{"formula": "NaLiZnTe₂", "sg": "No. 156", "xc": "r2SCAN+rVV10", "modulus of rigidity [GPa]": 17, "Young's modulus of elasticity [GPa]": 42}
{"formula": "Heusler Ni₂NbGa", "sg": "No. 225", "xc": "r2SCAN+rVV10", "modulus of rigidity [GPa]": 51, "Young's modulus of elasticity [GPa]": 141}
{"formula": "K₆Ti₂O₇", "sg": "No. 14", "xc": "DFT-r2SCAN", "modulus of rigidity [GPa]": 18, "Young's modulus of elasticity [GPa]": 47}
{"formula": "ScZr₄Se₈", "sg": "No. 166", "xc": "DFT-r2SCAN", "modulus of rigidity [GPa]": 38, "Young's modulus of elasticity [GPa]": 94}